First-principles data

[DFT (LDA)] Cd2ZnSeTe2 (space group Imm2), (010) surface, 10.9 Å film: EA = 4.29 eV
[DFT-PBEsol] monoclinic Ga₂Al₂SiO₈ (space group C2/m, no. 12): average volume per atom = 10.2 Å³/atom
[DFT-PBEsol] Ta₃B₂, film, in (100) orientation,, ~9 Å thick, outermost Ta replaced by V: WF = 4.31 eV
[DFT-PBE] trigonal SnSi₂C₃ (space group P3m1, no. 156): cell parameter a = 3.262 Å, cell parameter along the c axis = 16.12 Å
[DFT-PBEsol] tetragonal YSc₂InN₄ (space group I4̄m2, no. 119): elastic stiffness coefficient c13 = 113.3 GPa, elastic stiffness coefficient c33 = 343.8 GPa, elastic stiffness coefficient c44 = 134.5 GPa, VRH Poisson's ratio = 0.227, polycrystalline longitudinal sound velocity = 7.789 km/s, polycrystalline transverse sound velocity = 4.632 km/s
[PET-OMat-S (machine-learned potential)] B2NP (space group R3m): elastic stiffness coefficient c44 = 184.2 GPa, VRH Poisson's ratio = 0.165, theoretical Vickers hardness (Hv, empirical model) = 28.16 GPa, polycrystalline longitudinal sound velocity = 12.16 km/s, polycrystalline transverse sound velocity = 7.705 km/s, Debye temperature from elastic wave velocities = 1222 K
[DFT-PBEsol] EuGeN2 (space group P3m1): E_form = -0.45 eV atom⁻¹
[DFT-PBEsol] cubic CoAg₃ (space group Pm3̄m, no. 221): highest phonon frequency at q = 0 for the cell used in the calculation = 197.6 cm⁻¹, maximum local spin moment = 1.601 μB, mixing enthalpy (reference states: Ag and Co, both in space group Fm3̄m) = 377.8 meV per atom, shear modulus (VRH average) = 36.03 GPa, Young's modulus E in the Hill approximation = 98.94 GPa, VRH Poisson's ratio = 0.373
[DFT (r2SCAN)] beta-tin Si (space group I4₁/amd, no. 141), bismuth substitutional (BiSi), 1 out of 32: DOS near EF (about ±0.4 eV) = 0.329 states/eV per atom
[MACE-MPA-0 (machine-learned potential)] orthorhombic InGa₂P₃ (space group Imm2, no. 44): average volume per atom = 22.8 Å³/atom
[WC] orthorhombic VW₂Si₆ (space group Fmmm, no. 69), (001) surface plane, 13.6-Å-thick slab: DOS near EF (about ±0.2 eV) = 0.548 states/eV per atom
[rev-vdW-DF2] BN (space group P-6m2), S substituting for N (site 1 of 2), 1 in 18 (remark: doubtful: the cell's symmetry or starting geometry may have kept it from a lower structure): cell parameter a = 2.547 Å, cell parameter along the c axis = 6.460 Å, average distance from the impurity site to the 3 nearest atoms = 1.701 Å, ΔV/V (per-atom volumes) = 2.606 %